DFT results

Task: estimate the RPBE result for Pt6Bi2P (001) (I4/mmm).
Answer: RPBE-calculated carbon adsorption energy ΔE_C* 3.54 eV, adsorption energy of CH3 calculated with the RPBE functional 1.12 eV and energy of adsorption of C minus that of CH3 using the Hammer–Hansen–Nørskov revised PBE (RPBE) functional 2.42 eV

Q: What does RPBE give for LaPtAgPbSn (112) (P4/nmm) (remark: relaxed again to a volume 8% larger than its try's)?
A: The RPBE-calculated carbon adsorption energy ΔE_C* is 3.39 eV, the adsorption energy of CH3 calculated with the RPBE functional is 1.09 eV and the energy of adsorption of C minus that of CH3 using the Hammer–Hansen–Nørskov revised PBE (RPBE) functional is 2.31 eV.

Q: What does RPBE give for LaPd2P2 (103) (I4/mmm)?
A: The RPBE-calculated carbon adsorption energy ΔE_C* is 3.55 eV, the adsorption energy of CH3 calculated with the RPBE functional is 1.01 eV and the energy of adsorption of C minus that of CH3 using the Hammer–Hansen–Nørskov revised PBE (RPBE) functional is 2.54 eV.

Q: What does RPBE give for CrB-type NiB (010)?
A: The RPBE-calculated carbon adsorption energy ΔE_C* is 3.01 eV, the RPBE-calculated oxygen adsorption energy ΔE_O* is -0.15 eV and the RPBE adsorption energy difference E_ads(C) − E_ads(O) is 3.16 eV.

Q: What does RPBE give for EuCuP (0001) (P63/mmc)?
A: The RPBE-calculated carbon adsorption energy ΔE_C* is 3.53 eV.

Task: estimate the RPBE result for the (111) surface of Mg4Rh4Ir3P6 (Pm-3n).
Answer: RPBE-calculated carbon adsorption energy ΔE_C* 3.22 eV, adsorption energy of CH3 calculated with the RPBE functional 0.75 eV and energy of adsorption of C minus that of CH3 using the Hammer–Hansen–Nørskov revised PBE (RPBE) functional 2.46 eV

Q: What does RPBE give for Sc2Pt2In (201) (P4/mbm)?
A: The RPBE-calculated carbon adsorption energy ΔE_C* is 2.72 eV.

Task: estimate the RPBE result for LuRhIn (210) (Pnma).
Answer: RPBE-calculated carbon adsorption energy ΔE_C* 3.13 eV